{"compound": "the reaction 2 Ru(CO)5(g) + 9 SiH2Cl2(g) → Ru2Si3(s) + 6 SiHCl3(g) + 10 CO(g) + 6 H2(g)", "method": "ωB97M(2) with measured sublimation enthalpies and rev-vdW-DF2's formation energy of the solid", "remark": "the same calculation in ωB97M-V missed its lab check", "enthalpy of reaction at 298 K [eV]": 0.82}
{"compound": "reaction [RuO3(OH)(H2O)]⁻(aq) ⇌ [RuO3(OH)2]²⁻(aq) + H⁺(aq)", "method": "ωB97M-V/SMD//B3LYP-D4 with 12 explicit outer waters", "remark": "this method missed its lab check; the method's mean absolute error on like measurements is 1.6 log units", "−log₁₀ K_a (T = 25 °C)": 8.0, "ΔG°_rxn(25 °C) [kJ/mol]": 45.7}
{"compound": "reaction Ti(CH3)2Cp2* + H* → Ti(CH3)2(Cp)* + CpH* on Si-terminated C54-TiSi2(111)", "method": "RPBE//rev-vdW-DF2", "remark": "this method puts whole depositions too far uphill", "reaction energy at infinite separation of the adsorbed species [eV]": 0.47}
{"compound": "Y/Nb co-doped tetragonal ZrO2 (P42/nmc) with 6.25% Y and 6.25% Nb on the cation sites", "system": "epitaxially strained to the (001) plane of the polar phase at 0% biaxial strain, in its own lowest-energy orientation, single Zr28Y2Nb2O64 SQS", "method": "r2SCAN+rVV10", "Y effective coordination number": 7.6, "mean Y bond length [Å]": 2.306, "Zr effective coordination number": 6.4, "mean Zr bond length [Å]": 2.146, "Nb effective coordination number": 4.4, "mean Nb bond length [Å]": 1.926}
{"compound": "In2O3 (Ia-3) doped on In sites at an atomic ratio Ge/(Ge + In) = 6.25% (1.9×10²¹ cm⁻³)", "system": "uncharged dopants in a regular array, each next to 6 oxygen atoms, r2SCAN lattice as before doping, point symmetry -3 at the dopant, SOC ignored", "method": "LAK on r2SCAN geometries", "remark": "not checked against measurements; another form is close in energy, and other methods may prefer it", "rigid-band Fermi level above the CBM of the pristine host at the same electron density [eV]": 1.654, "N(E_F) of the undoped host with rigid bands filled to the same electron concentration [per eV per cm³]": 2.4e+21}
{"compound": "Ga7Pt3", "space_group": "Im-3m", "system": "at the r2SCAN equilibrium geometry", "method": "LAK + Boltzmann transport with a constant mean free path", "remark": "the same calculation in r2SCAN missed its lab check; the mean Hall coefficient's sign depends on the scattering that is assumed", "low-field Hall coefficient R_0 at T = 295 K [×10⁻¹⁰ m³/C]": 2.67}
{"compound": "diamond cubic Si", "space_group": "Fd-3m", "system": "Al(Si)-Zn(Si) associate, charge 0, spin 1/2, about Cs symmetry, nucleus: Si with 4 Si at 2.35 to 2.36 Å, 3.8 Å from the atom with the most spin, mean of 2 alike", "method": "PBEsol on HSE06 geometries", "remark": "the cell is far too small for this state; the isotropic part lacks core polarization", "isotropic part of the ²⁹Si hyperfine tensor [MHz]": -4.39, "b(²⁹Si) (A∥ = a + 2b) [MHz]": -2.80}
{"compound": "a-HfO2 slab with 6.7 surface OH per nm²", "system": "reaction O-H* + AlMe3 → O-AlMe2* + CH4 (AlMe3 = trimethylaluminium), 1.19 nm² slab cell, gas phase at 10 Pa", "method": "transition-state theory on HSE06-D3(BJ)//r2SCAN+rVV10", "remark": "r2SCAN+rVV10 missed its lab check on sticking probabilities; one patch of a glass that a learned potential made", "lg(r_net / s⁻¹) per site, competing pathways excluded, T = 150 °C": 4.5, "lg(r_net / s⁻¹) per site, competing pathways excluded, T = 250 °C": 4.4, "lg(r_net / s⁻¹) per site, competing pathways excluded, T = 350 °C": 4.4, "lg(r_net / s⁻¹) per site, competing pathways excluded, T = 450 °C": 4.4}
{"compound": "gaseous TaO(OMe)⁻", "system": "anion of: methoxooxotantalum", "method": "ωB97M-V//ωB97X-D3(BJ)", "multiplicity of the electronic ground state": 2}
{"compound": "splitting of RhO(CH2CHCHCH2)* into co-products RhO* and CH2CHCHCH2* on the (211) face of rhodium", "method": "r2SCAN+rVV10//rev-vdW-DF2", "remark": "this method puts whole depositions too far uphill; the slab's lower magnetic state isn't used", "reaction energy at infinite separation of the adsorbed species [eV]": -0.48}
{"compound": "monoclinic ZrO2", "space_group": "P21/c", "system": "Ge on Zr's site, charge -1, spin 1/2, about C1 symmetry, nucleus: O with 3 Zr at 2.08 to 2.19 Å, 2.57 Å from the atom with the most spin", "method": "DD-PBE0 on HSE06 geometries", "remark": "this charge is never the stable one", "¹⁷O Fermi contact term [MHz]": -31.7, "¹⁷O dipolar hyperfine coupling T (A∥ = a_iso + 2T) [MHz]": -4.88, "¹⁷O quadrupole coupling constant [MHz]": -1.12, "spin density integrated over the atom's Voronoi cell [electrons]": 0.042}
{"compound": "Ir(CH3C(O)CC(CH3)O)(cod) adsorbed on Ir(111)", "system": "cod: 1,5-cyclooctadiene", "method": "optB88-vdW//rev-vdW-DF2", "remark": "the same calculation in rev-vdW-DF2 missed its lab check", "E_f (vs. Ir(s), CH4(g), H2O(g), H2(g)) [eV]": 10.85}